When a Fe interstitial defect in alpha-Al2O3 is calculated with DD-RSH-CAM (remark: a lower state may be missing; less sure for a partly filled d or f shell; a charge may not be stable; an unsure finite-size correction; the carriers may be the host's own; the host's gap may be too wide; this method missed its lab check), the trap level Et − Ev (3+/5+) is 0.01 eV and the trap depth Ec − Et (3+/5+) is 9.97 eV.
When the reaction HfCl4 → HfCl3* + Cl* at a full inhibitor layer of trichloro(propyl)silane (bound by Si(nPr)Cl3 → SiC3H7Cl* + 2 Cl*; 1.3 per nm²), less one molecule per cell, on clean Ru(0001) surface (1.57 nm² surface unit cell, gas-phase pressure of 10 Pa) is calculated with transition-state theory on r2SCAN+rVV10 (remark: not checked against measurements; an unconfirmed saddle; the inhibitors move aside, over an unknown barrier; with estimated vibrations), the Arrhenius activation energy for reaction from the adsorbed state (250 °C) is 0.19 eV, the log10 of the prefactor of the reaction from the adsorbed state in s⁻¹ at 250 °C is 13.1, the log10 of the forward rate constant from the adsorbed state (s⁻¹) at 250 °C is 11.3, the log10 of the reverse rate constant in s⁻¹ at 250 °C is 11.5 and the log10 of the one-way (forward) rate per site in s⁻¹ at 250 °C, with no reverse reaction is 4.1.
We ran r2SCAN+rVV10 on the reaction Ru(EtCp)2 → Ru(EtCp)* + EtCp* (Ru(EtCp)2 = bis(ethylcyclopentadienyl)ruthenium) on bare W(110) (1.13 nm² cell) (remark: this method missed its lab check on barriers; a higher saddle may lie on the way; crowded by its periodic images) and found that its saddle-point energy relative to the isolated reactants is -3.41 eV.
We ran HSE06 on r2SCAN geometries on a Ga atom (bonded to 4 O; 2.76 Å from the defect) at an O vacancy (charge +2; the missing O was bonded to 3 In and 1 Ga; nearest metals In at 2.1 Å, In at 2.5 Å, In at 2.5 Å, Ga at 2.8 Å and Ga at 3.7 Å) in amorphous indium gallium zinc oxide with an atomic ratio of In:Ga:Zn = 3:2:1 (remark: such values missed their lab check; a learned potential made the glass) and found that its quadrupole interaction constant C_Q of the ⁷¹Ga nucleus is -27.3 MHz.
We ran rev-vdW-DF2 on NH overlayer on Ni(111) (cell cross-section 0.85 nm^2) (remark: the surface itself rearranges; at best metastable in rev-vdW-DF2) and found that its surface work function at 15.3 adsorbates/nm² is 3.25 eV and its adsorbate Bader charge, averaged over the adlayer, at 15.3 adsorbates/nm² is -0.56 e.
We ran HSE06 on a dangling orbital on arsenic back-bonded to one In and two Ga atoms close to where Al2O3 meets the In0.5Ga0.5As(110) surface (d = 0.6 Å into In0.5Ga0.5As, measured from interface 1 (Al2O3 on the upper (110) face of In0.5Ga0.5As)) (remark: one site in one model; shallow levels aren't counted; the defect moves or rebonds away from this site; a charge may be bound only by the small cell) and found that its stable charge state at the VBM of In0.5Ga0.5As is 0.00 e and its stable charge state at the CBM of In0.5Ga0.5As is -1 e.
We ran PBEsol on a random distribution of interstitial carbon in NiSi (Pnma, #62) (12.0 per 100 lattice sites, initial site selected by a machine-learning potential) (remark: the interstitials may not be on their most stable site; the lattice partly rebuilt itself on relaxing; a cell changed shape, which a film might not allow) and found that its root mean square deviation (RMSD) of atomic positions from the lattice sites is 0.49 angstrom, its largest principal strain against the perfect crystal at equal volume (in any cell, uncertain by up to 2 points) is 3.5 %, its average number of Si neighbors per interstitial atom is 3.2 and its average number of Ni neighbors per interstitial atom is 2.1.
We ran harmonic transition-state theory on RPBE//rev-vdW-DF2 on the reaction of adsorbed TiHF3 with adsorbed H to give adsorbed TiF3 and adsorbed H2 on Al-terminated γ-TiAl(110) (remark: may include the slab's own magnetism; the saddle is only one stage's, and another may be higher; DFT didn't follow the whole path) and found that its log10 of the backward rate constant in site⁻¹ s⁻¹ at 300 °C and unit coverages is 6.9.
We ran DD-PBE0 on HSE06 geometries on N on O's site next to a vacancy of O in wurtzite ZnO (P63mc) (charge +2, spin 1/2, about Cs symmetry, nucleus: Zn with 3 O at 1.95 to 1.97 Å and 1 N at 2.06 Å, 2.06 Å from the atom with the most spin, mean of 2 alike) (remark: the isotropic part lacks core polarization) and found that its isotropic hyperfine coupling constant of ⁶⁷Zn is -7.48 MHz and its b(⁶⁷Zn) (hyperfine convention A∥ = a + 2b) is 7.68 MHz.
When a C atom (bonded to 3 H and C; 1.8 Å below the adsorbate-free surface's top heavy atom) of intact adsorbed Hf(MeCp)2Me(OMe) on dried a-SiO2 slab with a free OH coverage of 1.4 nm⁻² and strained Si exposed at the surface (θ = 0.69 nm⁻²) is calculated with r2SCAN on r2SCAN+rVV10 geometries (remark: one small patch, and a learned potential made the glass; the surface is metastable, as it has a lower form), the initial-state Bader charge of C (no core hole) is 0.00 e, the final-state partial charge on C from Bader analysis, including the charge of the core hole is -1.13 e and the increase in the adsorbate's Bader electron population with the core hole (an overestimate of the charge transfer) is 0.06.
When a short-circuited metal-insulator-metal stack (metal: Pt(111), insulator: wurtzite Al0.67Sc0.33N(0001)) (8 cation planes thick, ordered alloy with zigzag chains of the rarer cation, fcc Pt strained to fit the film, abrupt single-domain model, with 2/3 N added for each outermost cation at its top interface, polarized away from the top interface, planes counted from the interface that the polarization points away from) is calculated with r2SCAN+rVV10 (remark: not checked against measurements; an electrode reconstructed), the out-of-plane polar cation–anion displacement δz in cation plane 7 is 0.50 angstrom and the out-of-plane polar cation–anion displacement δz in cation plane 8 is 0.55 angstrom.
When the reaction RuCp2 → C10H9Ru* + H* (by C-H scission, with the H going to the surface's N; RuCp2 = bis(cyclopentadienyl)ruthenium) at a full inhibitor layer of trimethoxy(propyl)silane (bound by Si(nPr)(OMe)3 → SiC5H13O2* + CH3O*; 1.7 per nm²) on bare TiN(100) surface (1.78 nm² surface unit cell, gas-phase pressure of 10 Pa) is calculated with transition-state theory on optB88-vdW//r2SCAN+rVV10 (remark: not checked against measurements; with estimated vibrations), the log10 of the forward rate constant from the adsorbed state (s⁻¹) at 250 °C is -6.3.
When a C atom (in C9H24HfN3; bonded to 3 H and N; C-N 1.46 Å) of the adsorbed product of the step Hf(NEtMe)4 → Hf(NEtMe)3* + NEtMe* on bare monoclinic HfO2(-111) (coverage 0.76 per nm²) is calculated with r2SCAN+rVV10 (remark: the product may have lower forms), the shortest C–H bond is 1.09 angstrom, the maximum bond distance r_max(C–H) is 1.10 angstrom and the Δz above the uppermost heavy atom of the adsorbate-free surface is 3.1 angstrom.
We ran r2SCAN+SOC on NbReSi (P-62m) (r2SCAN structure) and found that its average carrier speed at the Fermi level is 2.77 ×10⁵ m/s.
We ran LAK on r2SCAN geometries on a Zn atom (bonded to 4 O; 3.92 Å from the defect) at an O vacancy (charge 0; the missing O was bonded to 1 In, 1 Ga and 2 Zn; nearest metals Ga at 1.7 Å, Zn at 1.7 Å, In at 2.6 Å, Zn at 2.8 Å and Ga at 3.7 Å) in a-InGaZnO4 obtained at a quenching rate of 3 K ps⁻¹ (remark: such values missed their lab check; a learned potential made the glass) and found that its zinc-67 quadrupolar coupling C_Q is 23.0 MHz.
When interstitial oxygen in amorphous Ga2O3 (site that forms a peroxide in charge state 0, with O–Ga bond lengths of 1.89 and 2.02 Å for one O and 1.88 and 2.05 Å for the other, EF at the CBM, referenced to ½O2) is calculated with DD-PBE0 (remark: a learned potential made the glass; not checked against measurements, and a related check on crystals missed; one site in one model), the defect formation energy, q = 0 is 1.51 eV and the defect formation energy, q = -2 is -3.04 eV.
We ran r2SCAN on InP (F-43m) (in shear on (001) along [100], other stresses relaxed) (remark: past the peak, where the crystal may have given way) and found that its Cauchy shear stress at 30.6% shear strain is 5.64 GPa.
We ran transition-state theory on rev-vdW-DF2//r2SCAN+rVV10 on the reaction N-H* + MoO2Cl2 → N-MoO2Cl* + HCl at a full inhibitor layer of CF3COOH (bound by CF3COOH + NH2* → C2O2F3* + NH3; 3.4 per nm²), less one molecule per cell, on amorphous Si3N4 film surface with NH2 and NH site densities of 4.3 and 4.3 nm⁻², respectively (1.16 nm² surface unit cell, gas-phase pressure of 10 Pa) (remark: not checked against measurements; its edge-sharing tetrahedra may be unusually reactive; one patch of a glass that a learned potential made; the slab has a lower form; with estimated vibrations) and found that its Arrhenius activation energy for reaction from the adsorbed state (400 °C) is 1.11 eV, its log10 of the forward rate constant from the adsorbed state (s⁻¹) at 400 °C is 4.9, its log10 of the reverse rate constant in s⁻¹ at 400 °C is 12.8 and its log10 of the probability of reaction per gas-surface collision at 400 °C is -7.2.
When a C substitutional on W in 2H-WSe2 (P6_3/mmc, #194) is calculated with HSE06, the trap level Et − Ev (1-/0) is 0.64 eV and the trap depth Ec − Et (1-/0) is 0.88 eV.
We ran PBEsol ΔSCF on r2SCAN+rVV10 geometries on an O atom (bonded to H and S) of intact adsorbed MeSO3H on clean Mo(110) surface (θ = 0.89 nm⁻²) (remark: not checked against measurements; at best metastable, as a reacted form is lower) and found that its core-level O 1s binding-energy shift (relative to O bonded to H and S in gaseous MeSO3H, after adding the adsorbate-free surface's work function) is -1.75 eV.
We ran transition-state theory on CCSD(T)//PBE0-D3(BJ) on the gas-phase reaction AsH2(OEt) → AsH3 + MeCHO (remark: not checked against measurements) and found that its log10 of the first-order rate coefficient at the high-pressure limit, in s⁻¹, at 200 °C is -18.8, its log10 of the first-order rate coefficient at the high-pressure limit, in s⁻¹, at 300 °C is -13.1 and its log10 of the first-order rate coefficient at the high-pressure limit, in s⁻¹, at 400 °C is -9.1.
We ran RPBE on a single Cu adatom on Ta(110) with Ga in a quarter of its top layer (remark: the same calculation in r2SCAN+rVV10 missed its lab check on metal adatoms; the added element's arrangement is assumed) and found that its adatom binding energy relative to the free atom (negative = bound) is -3.061 eV.
When the reaction B-O + H2O → B-OH + H-O of one molecule with one B-O bond in borosilicate glass with four B to 15 Si (modelled as Si30B8O72) (at one 1.37 Å bond picked for a low product, with the attacked B bonded to 3 O, and the leaving O to 2 B at an angle of 130° to the bond, in the product) is calculated with r2SCAN+rVV10 (remark: the glass is a bond-switching model), the net atomic charge on the attacked B (Bader) is 2.42 e, the Bader charge q(O) of the leaving atom is -1.46 e, the Bader charge on the O atom of the molecule is -1.43 e and the transferred-H Bader charge is 0.66 e.
When the gas-phase dissociative electron attachment e⁻ + Si(CH2SiMe3)(OMe)3 → Si(OMe)3 + CH2SiMe3⁻ is calculated with PBE0-D3(BJ)//ωB97X-D3(BJ) (remark: not checked against measurements), the reaction threshold energy from thermochemistry at 0 K is 3.34 eV.
We ran ωB97M-V/SMD//B3LYP-D4 with 12 explicit outer waters on the reaction [TaOF3(OH)(H2O)]⁻(aq) ⇌ [TaOF3(OH)2]²⁻(aq) + H⁺(aq) (remark: this method missed its lab check; the method's mean absolute error on like measurements is 1.6 log units) and found that its pKa (25 °C) is 8.7 and its ΔG°_rxn(25 °C) is 49.9 kJ/mol.
We ran HISS on a Si dangling bond (backed by two Si and one O) near the interface of SiO2 on Si(001) under 1.5% biaxial tension (interface 2, 0.8 Å on the Si side, Fermi level at the Si valence-band top, referenced to H2 molecules) (remark: one site in one model; not checked against measurements) and found that its formation energy relative to the H-passivated site (q = +1) is 0.60 eV, its formation energy relative to the H-passivated site (q = 0) is 1.17 eV and its formation energy relative to the H-passivated site (q = -1) is 2.81 eV.
We ran DD-RSH-CAM on a Pd interstitial defect in monoclinic ZrO2 (P2_1/c, #14) (remark: a lower state may be missing; less sure for a partly filled d or f shell; the carriers may be the host's own; a charge may not be stable; this method missed its lab check) and found that its trap level Et − Ev (2+/4+) is 0.88 eV and its trap depth Ec − Et (2+/4+) is 5.40 eV.
We ran ωB97M-V//ωB97X-D3(BJ) on the gas-phase dissociation CF2Br2⁻ → CF2Br⁻ + Br (remark: not checked against measurements) and found that its dissociation energy D_0 is 1.53 eV.
When the Ge_Ni substitutional defect 3.8 Å beneath the Ni-terminated (100) surface of δ-Ni2Si (cell edges b₀ < a₀ < c₀, Ge sits off the site in the optimized structure) is calculated with rev-vdW-DF2 (remark: this method missed its lab check on pure metals; the clean slab may be magnetic; a host atom moved far off its site), the substitution energy ΔE_sub (Ge source: solid Ge, Ni sink: bulk ferromagnetic Ni) is 1.46 eV.
We ran r2SCAN+rVV10 on Ti substituting for S in free-standing monolayer 2H-WS2 (remark: such values missed their lab check) and found that its trap level Et − Ev (0/1+) is 0.25 eV, its trap depth Ec − Et (0/1+) is 1.72 eV, its vacuum-referenced (+1/0) charge transition level is -5.70 eV, its trap level Et − Ev (1-/0) is 2.08 eV, its trap depth Ec − Et (1-/0) is -0.11 eV and its vacuum-referenced (0/-1) charge transition level is -3.87 eV.
When wurtzite AlN with B on 4.17% of the cation sites and Y on 4.17% of the cation sites (stress-free, one quasi-random Al44B2Y2N48 cell) is calculated with HSE06, the c-axis longitudinal acoustic velocity with piezoelectric stiffening is 10.71 km s⁻¹.
We ran r2SCAN + one-dimensional multiphonon theory with HSE06 coupling on a substitutional Rh dopant in Ge (total magnetic moment 0 μB for q = +1 and 1 μB for q = 0) (remark: from an extrapolated curve; other routes probably dominate; such values missed their lab check badly, and real capture can be far faster) and found that its direct multiphonon electron capture cross-section at 300 K, charge state +1 is 5.4e-24 cm².